r2SCAN+rVV10 gives the reaction N-H* + SiH(NMe2)3 → N-Si(NMe2)3* + H2 (first ligand exchange) on β-Si3N4 (0001) surface with NH2 and NH densities of 6.0 and 6.0 nm⁻², respectively (surface supercell of 1.50 nm²) a q_Bader of the reacting N atom at the TS of -1.85 e and a q_Bader of the reacting Si atom at the TS of 3.18 e.